PBEsol on HSE06 geometries gives interstitial Ir in α-Al2O3 [R-3c] (charge -2, spin 1/2, about C1 symmetry, nucleus: Al with 5 O at 1.80 to 2.20 Å, 2.29 Å from the atom with the most spin) (remark: a lower, rearranged state exists; the isotropic part lacks core polarization) a ²⁷Al isotropic hyperfine coupling constant of 28.5 MHz and a ²⁷Al dipolar hyperfine coupling b (A∥ = a_iso + 2b) of 3.22 MHz.